LAK on r2SCAN geometries run on amorphous In-Zn oxide (In:Zn = 1:3), Zn atom (bonded to 4 O; 3.00 Å from the defect) at interstitial H (charge -1; as H on metal; nearest metals Zn at 1.6 Å, Zn at 1.9 Å, In at 2.7 Å, Zn at 2.9 Å and Zn at 2.9 Å) (remark: such values missed their lab check; a learned potential made the glass; usually not the lowest form at this charge; includes a lasting rearrangement of the glass) finished: zinc-67 quadrupolar coupling C_Q = -14.1 MHz
r2SCAN with semicore states run on amorphous gallium-zinc oxide (1:1 Ga:Zn), Zn atom (bonded to 5 O at 2.03 to 2.21 Å), defect-free, quenched sample 2 (remark: such values missed their lab check; a learned potential made the glass) finished: zinc-67 quadrupolar coupling C_Q = 13.9 MHz
DFT-r2SCAN run on amorphous In-Zn oxide (In:Zn = 1:2), Zn atom (bonded to 4 O; 3.68 Å from the defect) at interstitial H (charge -1; as a hydroxyl; nearest metals Zn at 2.3 Å, Zn at 2.4 Å, Zn at 2.5 Å, In at 2.8 Å and Zn at 3.0 Å) (remark: such values missed their lab check; a learned potential made the glass; metals trap two of the electrons, and in HSE06 such forms are almost never as stable as charge +1) finished: zinc-67 quadrupolar coupling C_Q = 28.3 MHz, electric-field-gradient (EFG) asymmetry η = 0.14
r2SCAN with semicore states run on non-crystalline In–Ga–Zn oxide with [In]:[Ga]:[Zn] = 2:2:1, Zn atom (bonded to 4 O at 1.97 to 2.04 Å), defect-free, quenched sample 5 (remark: such values missed their lab check; a learned potential made the glass) finished: zinc-67 quadrupolar coupling C_Q = -12.2 MHz
r2SCAN with semicore states run on InGaZnO4 in a low-density amorphous state at 4.75 g/cm³, Zn atom (bonded to 5 O at 1.91 to 2.35 Å), defect-free, quenched sample 8 (remark: such values missed their lab check; a learned potential made the glass) finished: zinc-67 quadrupolar coupling C_Q = -34.6 MHz
DFT-r2SCAN run on amorphous indium-zinc oxide (1:5 In:Zn), Zn atom (bonded to 3 O; to 4 O without the defect; 3.43 Å from the defect) at an O vacancy holding one H (charge -1; as H on metal; the missing O was bonded to 4 Zn; nearest metals Zn at 1.8 Å, Zn at 1.9 Å, Zn at 2.2 Å, Zn at 2.8 Å and Zn at 3.4 Å) (remark: such values missed their lab check; a learned potential made the glass; it may ionize in a larger cell; metals trap two of the electrons, and in HSE06 such forms are almost never as stable as charge +1; the sign means little, as η is near 1) finished: zinc-67 quadrupolar coupling C_Q = 16.5 MHz, electric-field-gradient (EFG) asymmetry η = 0.90
DFT-r2SCAN run on amorphous In-Ga-Zn oxide (In:Ga:Zn = 1:1:2), Zn atom (neighbours O at 1.90, 2.03 and 2.03 Å; H at 1.68 Å; nearest metal In at 2.84 Å; 1.68 Å from the defect) at interstitial H (charge -1; as H on metal; nearest metals Zn at 1.7 Å, In at 2.0 Å, Zn at 2.5 Å, Ga at 3.1 Å and Zn at 3.1 Å) (remark: such values missed their lab check; a learned potential made the glass; usually not the lowest form at this charge) finished: zinc-67 quadrupolar coupling C_Q = -19.7 MHz, electric-field-gradient (EFG) asymmetry η = 0.27
DFT-r2SCAN run on non-crystalline In–Ga–Zn oxide with [In]:[Ga]:[Zn] = 2:1:2, Zn atom (bonded to 3 O; to 4 O without the defect; 1.49 Å from the defect) at an O vacancy (charge 0; the missing O was bonded to 1 In, 1 Ga and 2 Zn; nearest metals Zn at 1.5 Å, Ga at 1.7 Å, In at 1.9 Å, Zn at 2.6 Å and Zn at 3.6 Å) (remark: such values missed their lab check; a learned potential made the glass; the sign means little, as η is near 1) finished: zinc-67 quadrupolar coupling C_Q = 7.8 MHz, electric-field-gradient (EFG) asymmetry η = 0.90
HSE06 on r2SCAN geometries run on non-crystalline In–Ga–Zn oxide with [In]:[Ga]:[Zn] = 1:3:6, Zn atom (bonded to 4 O; 2.74 Å from the defect) at interstitial H (charge -1; as a hydroxyl; nearest metals Zn at 2.4 Å, Zn at 2.4 Å, Zn at 2.6 Å, Zn at 2.7 Å and In at 2.7 Å) (remark: such values missed their lab check; a learned potential made the glass; it may ionize in a larger cell; metals trap two of the electrons, and in HSE06 such forms are almost never as stable as charge +1) finished: zinc-67 quadrupolar coupling C_Q = 34.6 MHz
LAK on r2SCAN geometries run on amorphous indium-zinc oxide (1:1 In:Zn), Zn atom (bonded to 4 O; 2.54 Å from the defect) at an O vacancy holding two H (charge +2; as one H on metal and a hydroxyl; the missing O was bonded to 3 In and 1 Zn; nearest metals Zn at 1.9 Å, In at 2.2 Å, In at 2.2 Å, In at 2.7 Å and Zn at 3.3 Å) (remark: such values missed their lab check; a learned potential made the glass; the structure isn't a minimum in HSE06) finished: zinc-67 quadrupolar coupling C_Q = 10.0 MHz
DFT-r2SCAN run on non-crystalline In–Ga–Zn oxide with [In]:[Ga]:[Zn] = 1:1:4, Zn atom (bonded to 4 O; 3.86 Å from the defect) at interstitial H (charge +1; as a hydroxyl; nearest metals Ga at 2.5 Å, Zn at 2.5 Å, Zn at 2.5 Å, Zn at 2.6 Å and Zn at 2.9 Å) (remark: such values missed their lab check; a learned potential made the glass) finished: zinc-67 quadrupolar coupling C_Q = 16.2 MHz, electric-field-gradient (EFG) asymmetry η = 0.49
LAK on r2SCAN geometries run on non-crystalline In–Ga–Zn oxide with [In]:[Ga]:[Zn] = 2:1:1, Zn atom (bonded to 5 O at 2.01 to 2.13 Å), defect-free, quenched sample 1 (remark: such values missed their lab check; a learned potential made the glass) finished: zinc-67 quadrupolar coupling C_Q = -12.7 MHz
LAK on r2SCAN geometries run on non-crystalline In–Ga–Zn oxide with [In]:[Ga]:[Zn] = 5:1:3, Zn atom (bonded to 4 O; 3.86 Å from the defect) at interstitial H (charge -1; as H on metal; nearest metals In at 1.8 Å, Zn at 1.9 Å, In at 2.7 Å, Zn at 2.8 Å and Zn at 3.6 Å) (remark: such values missed their lab check; a learned potential made the glass; usually not the lowest form at this charge) finished: zinc-67 quadrupolar coupling C_Q = 23.8 MHz
HSE06 on r2SCAN geometries run on amorphous In-Ga-Zn oxide (In:Ga:Zn = 5:1:6), Zn atom (bonded to 5 O at 1.94 to 2.25 Å), defect-free, quenched sample 1 (remark: such values missed their lab check; a learned potential made the glass) finished: zinc-67 quadrupolar coupling C_Q = 13.5 MHz
DFT-r2SCAN run on non-crystalline In–Ga–Zn oxide with [In]:[Ga]:[Zn] = 2:1:3, Zn atom (bonded to 5 O; to 4 O without the defect; 2.40 Å from the defect) at interstitial H (charge -1; as a hydroxyl; nearest metals Zn at 2.3 Å, Zn at 2.4 Å, Zn at 2.5 Å, In at 2.5 Å and Zn at 2.7 Å) (remark: such values missed their lab check; a learned potential made the glass; it may ionize in a larger cell; metals trap two of the electrons, and in HSE06 such forms are almost never as stable as charge +1; includes a lasting rearrangement of the glass; the sign means little, as η is near 1) finished: zinc-67 quadrupolar coupling C_Q = 16.6 MHz, electric-field-gradient (EFG) asymmetry η = 0.99
DFT-r2SCAN run on non-crystalline In–Ga–Zn oxide with [In]:[Ga]:[Zn] = 1:2:1, Zn atom (bonded to 4 O at 1.96 to 2.10 Å), defect-free, quenched sample 4 (remark: such values missed their lab check; a learned potential made the glass) finished: zinc-67 quadrupolar coupling C_Q = 23.7 MHz, electric-field-gradient (EFG) asymmetry η = 0.40
LAK on r2SCAN geometries run on amorphous In-Ga-Zn oxide (In:Ga:Zn = 1:3:2), Zn atom (bonded to 4 O; 2.49 Å from the defect) at interstitial H (charge +1; as a hydroxyl; nearest metals Zn at 2.2 Å, Zn at 2.4 Å, Ga at 2.4 Å, Zn at 2.5 Å and Zn at 2.5 Å) (remark: such values missed their lab check; a learned potential made the glass) finished: zinc-67 quadrupolar coupling C_Q = 26.5 MHz
HSE06 on r2SCAN geometries run on non-crystalline In–Ga–Zn oxide with [In]:[Ga]:[Zn] = 1:4:1, Zn atom (bonded to 4 O; to 5 O without the defect; 3.24 Å from the defect) at interstitial H (charge -1; as H on metal; nearest metals Ga at 1.6 Å, Ga at 2.9 Å, Ga at 3.1 Å, In at 3.2 Å and In at 3.2 Å) (remark: such values missed their lab check; a learned potential made the glass; usually not the lowest form at this charge; includes a lasting rearrangement of the glass) finished: zinc-67 quadrupolar coupling C_Q = 16.9 MHz
HSE06 on r2SCAN geometries run on non-crystalline In–Ga–Zn oxide with [In]:[Ga]:[Zn] = 10:1:1, Zn atom (bonded to 4 O; 3.41 Å from the defect) at an O vacancy holding one H (charge +1; as H on metal; the missing O was bonded to 4 In; nearest metals In at 2.2 Å, In at 2.2 Å, In at 2.5 Å, In at 3.1 Å and Zn at 3.4 Å) (remark: such values missed their lab check; a learned potential made the glass) finished: zinc-67 quadrupolar coupling C_Q = -16.5 MHz
DFT-r2SCAN run on amorphous gallium-zinc oxide (1:2 Ga:Zn), Zn atom (bonded to 4 O; 2.36 Å from the defect) at interstitial H (charge -1; as a hydroxyl; nearest metals Zn at 2.4 Å, Ga at 2.5 Å, Zn at 2.5 Å, Zn at 2.5 Å and Ga at 3.0 Å) (remark: such values missed their lab check; a learned potential made the glass; metals trap two of the electrons, and in HSE06 such forms are almost never as stable as charge +1) finished: zinc-67 quadrupolar coupling C_Q = -28.9 MHz, electric-field-gradient (EFG) asymmetry η = 0.60
HSE06 on r2SCAN geometries run on non-crystalline In–Ga–Zn oxide with [In]:[Ga]:[Zn] = 3:1:2, Zn atom (bonded to 4 O at 1.91 to 1.98 Å), defect-free, quenched sample 7 (remark: such values missed their lab check; a learned potential made the glass) finished: zinc-67 quadrupolar coupling C_Q = 14.4 MHz